DFT results

AuCd5 [P-62m]; WC; DOS near E_F (about ±0.2 eV) 0.210 states/eV per atom